LiPdIn2 in Fm-3m, temperature: 1200 by PET-MAD, by classical dynamics => linear thermal expansivity α averaged over 300–1200 K in MD with a foundation potential 31.3 ppm/K